Computed values

crystal  space group  case  method  result
LiBaMnS$_3$  P2$_1$/m, monoclinic  -  r²SCAN  energy above hull 29 meV/atom; cohesive energy 4.19 eV/atom; density 3.76 g/cm³
Zr$_5$O$_2$N  C2/c, monoclinic  -  r²SCAN  elastic constant (C44) 118 GPa; elastic constant (C55) 113 GPa; elastic constant (C66) 103 GPa; elastic constant (C15) 5.3 GPa; elastic constant (C25) -4.1 GPa; elastic constant (C35) 4.6 GPa
K$_3$AgS$_2$  R-3c, rhombohedral  -  r2SCAN+rVV10 shifted to the HSE06 gap  refractive index at long wavelengths 1.88; electronic permittivity 3.52; refractive index at 589 nm 1.95; birefringence at long wavelengths 0.209; birefringence at 589 nm 0.245; Abbe number 16
HfFeIrSn  F-43m  119Sn Mössbauer spectrum  r²SCAN  isomer shift against CaSnO3 or SnO2 (Sn) 1.13 mm/s; quadrupole splitting (Sn) -0.07 mm/s; field gradient Vzz (Sn) 0.82 ×10²¹ V/m²; field gradient's asymmetry (Sn) 0.00
Hf$_5$FeCo$_4$  P4/mmm, tetragonal  -  r²SCAN  nearest neighbours (Hf–Fe) 2.72 Å; nearest neighbours (Hf–Co) 2.73 Å
YbCr$_4$Al$_8$  I4/mmm, tetragonal  -  r²SCAN  elastic constant (C11) 222 GPa; elastic constant (C12) 23.0 GPa; elastic constant (C13) 37.8 GPa; elastic constant (C33) 171 GPa; elastic constant (C44) 84.4 GPa; elastic constant (C66) 66.6 GPa
ScNi$_4$Al$_3$  R-3m, rhombohedral  -  r²SCAN  mean Bader charge (Sc) 1.51 e; mean Bader charge (Ni) -1.60 e; mean Bader charge (Al) 1.64 e
Ba$_2$SbI  R-3m, rhombohedral  -  r2SCAN+rVV10  electrons per atom (filled shells, Ba 5p) 6.0; band centre from the valence band top (filled shells, Ba 5p) -13.24 eV; electrons per atom (filled shells, Sb 5s) 1.8; band centre from the valence band top (filled shells, Sb 5s) -7.23 eV; electrons per atom (filled shells, Sb 5p) 5.0; band centre from the valence band top (filled shells, Sb 5p) -0.40 eV
Ba2IrCuN  P4/mmm  -  r2SCAN+rVV10  interband ε2 (0.5 eV) 2.9; interband ε2 (0.75 eV) 2.1; interband ε2 (1 eV) 10; interband ε2 (1.25 eV) 14; interband ε2 (1.5 eV) 16; interband ε2 (2 eV) 11
C$_3$H$_{12}$B$_5$NO$_{10}$  P-1, triclinic  -  r2SCAN+rVV10  electrons per atom (filled shells, O 2p) 4.9; band centre from the valence band top (filled shells, O 2p) -2.85 eV; electrons per atom (filled shells, N 2p) 4.0; band centre from the valence band top (filled shells, N 2p) -6.52 eV
Sr7Au3  P63mc  -  r²SCAN  formation energy -0.54 eV/atom
C$_5$H$_8$F$_4$N$_2$O  C2/c, monoclinic  -  r2SCAN+rVV10  electrons per atom (filled shells, N 2p) 2.7; band centre from the valence band top (filled shells, N 2p) -5.51 eV; electrons per atom (filled shells, F 2p) 5.1; band centre from the valence band top (filled shells, F 2p) -5.21 eV
NiRhCm2O6  P21/c  -  r2SCAN+U  nearest neighbours (Rh–O) 2.00 Å; nearest neighbours (Ni–O) 2.03 Å; nearest neighbours (Cm–O) 2.30 Å
MnAsO$_2$At  P2$_1$/m, monoclinic  -  r²SCAN  quadrupole coupling size (As) 173 MHz; highest NQR line (As) 94.4 MHz; field gradient Vzz (At) 45.4 ×10²¹ V/m²; field gradient's asymmetry (At) 0.22
Ti3WIr2  P4/mmm  -  r²SCAN  electrons per atom (filled shells, Ti 3d) 2.8; band centre from the Fermi level (filled shells, Ti 3d) -2.61 eV; electrons per atom (filled shells, W 5d) 5.2; band centre from the Fermi level (filled shells, W 5d) -2.04 eV; electrons per atom (filled shells, Ir 5d) 8.0; band centre from the Fermi level (filled shells, Ir 5d) -3.86 eV
Ca$_2$AgAu$_7$  P-4m2, tetragonal  -  r²SCAN  mean Bader basin volume (Ca) 13.9 Å³; mean Bader basin volume (Ag) 18.0 Å³; mean Bader basin volume (Au) 23.7 Å³
Ca$_2$FePdN  P4/mmm, tetragonal  -  r²SCAN  field gradient Vzz (Ca) -5.03 ×10²¹ V/m²; field gradient's asymmetry (Ca) 0.05; quadrupole coupling size (Ca) 4.96 MHz; highest NQR line (Ca) 1.06 MHz; field gradient Vzz (Fe) -12.4 ×10²¹ V/m²; field gradient's asymmetry (Fe) 0.00
La$_5$Pb$_3$C  P6$_3$/mcm, hexagonal  -  r²SCAN  states at the Fermi level per eV per atom of its element (La 5d) 0.73; states at the Fermi level per eV per atom of its element (La 4f) 0.080; states at the Fermi level per eV per atom of its element (Pb 6s) 0.008; states at the Fermi level per eV per atom of its element (Pb 6p) 0.68; states at the Fermi level per eV per atom of its element (C 2p) 0.27
Eu$_5$Pt$_2$  C2/c, monoclinic  -  r²SCAN  sizes of spin moments (with spin-orbit coupling, Eu) 6.81 μB; net spin moment (with spin-orbit coupling) 36.22 μB per formula unit
SrCaV2O6  Pmc21  -  r2SCAN+U  elastic constant (C11) 255 GPa; elastic constant (C12) 122 GPa; elastic constant (C13) 134 GPa; elastic constant (C22) 312 GPa; elastic constant (C23) 107 GPa; elastic constant (C33) 312 GPa
RbTlMgF$_6$  Imma, orthorhombic  -  r2SCAN+SOC  r2SCAN gap with the coupling 3.71 eV
Ni$_2$MnAl  P4/mmm, tetragonal  -  r²SCAN  resistivity times mean free path along worst axis 14.6 ×10⁻¹⁶ Ω m²; spin polarisation of current 37 %
Au3In2Sb  Cmcm  -  r²SCAN  reflectance (450 nm) 72 %; reflectance (550 nm) 76 %; reflectance (633 nm) 77 %; reflectance (650 nm) 77 %
Hf$_2$Nb$_4$C$_3$S$_3$  C2/c, monoclinic  -  r²SCAN  mean Bader basin volume (Hf) 11.7 Å³; mean Bader basin volume (Nb) 12.6 Å³; mean Bader basin volume (C) 12.4 Å³; mean Bader basin volume (S) 19.7 Å³